Computed values

WC run on Ti4CN3 (P4/mmm), (110) surface, 8.5 Å film finished: density of states within about 0.2 eV of the Fermi level = 0.363 states/eV per atom
optB88-vdW run on TiS2 (P-3m1, trigonal), two-dimensional (2D) nanosheet, 3-layer stack (remark: doubtful) finished: density of states within about 0.2 eV of the Fermi level = 0.101 states/eV per atom
PBE run on WMo2 (I4/mmm, tetragonal) finished: density of states within about 0.2 eV of the Fermi level = 0.557 states/eV per atom, mean Fermi velocity = 7.274 10⁵ m/s
PBEsol run on NiAs2, (111)-oriented slab, ~10 Å thick, outermost As replaced by P finished: density of states within about 0.2 eV of the Fermi level = 0.387 states/eV per atom
PBE run on PtPd, (100)-oriented slab, slab thickness ca. 9 Å, Miller indices {111} in the underlying cubic lattice, Au substitution at the outermost Pd positions finished: density of states within about 0.2 eV of the Fermi level = 1.562 states/eV per atom
PBE run on TiN(10-10) slab (P6_3/mmc, hexagonal), 7.6 Å slab finished: density of states within about 0.2 eV of the Fermi level = 0.387 states/eV per atom
PBEsol run on NiZnS4(010) slab (P2_1/c, monoclinic), 5.7 Å slab finished: density of states within about 0.2 eV of the Fermi level = 0.676 states/eV per atom
PBE run on TaN, (10-10)-oriented slab, ~8 Å thick, outermost Ta replaced by W finished: density of states within about 0.2 eV of the Fermi level = 0.754 states/eV per atom